Computed values

Calculations on AcPdI (space group R-3m, #166) with r²SCAN+rVV10 yield a principal EFG component Vzz at the Ac site of -5.86 ×10²¹ V/m², an EFG asymmetry parameter η at the Ac site of 0.00, a principal EFG component Vzz at the I site of 0.29 ×10²¹ V/m², an EFG asymmetry parameter η at the I site of 0.00, an I quadrupolar coupling magnitude of 4.87 MHz and a highest I NQR frequency of 1.46 MHz.
Calculations on Ba₆As₂PN (space group P2₁/c, #14) with r²SCAN+rVV10 yield a principal EFG component Vzz at the As site of -3.59 ×10²¹ V/m², an EFG asymmetry parameter η at the As site of 0.26, an As quadrupolar coupling magnitude of 27.0 MHz, a highest As NQR frequency of 13.7 MHz, a principal EFG component Vzz at the P site of 1.92 ×10²¹ V/m² and an EFG asymmetry parameter η at the P site of 0.31.
With r²SCAN+U, we obtain for Tl₃Zn₂VF₉ (space group P-3m1, #164) a principal EFG component Vzz at the Zn site of 0.05 ×10²¹ V/m², an EFG asymmetry parameter η at the Zn site of 0.00, a Zn quadrupolar coupling magnitude of 0.149 MHz, a highest Zn NQR frequency of 0.045 MHz, a principal EFG component Vzz at the V site of -0.026 ×10²¹ V/m² and an EFG asymmetry parameter η at the V site of 0.00.
With r²SCAN+U, we obtain for Zn₂FeTa₂O₈ (space group C2/c, #15) a principal EFG component Vzz at the Ta site of 8.76 ×10²¹ V/m², an EFG asymmetry parameter η at the Ta site of 0.65, a Ta quadrupolar coupling magnitude of 672 MHz and a highest Ta NQR frequency of 137 MHz.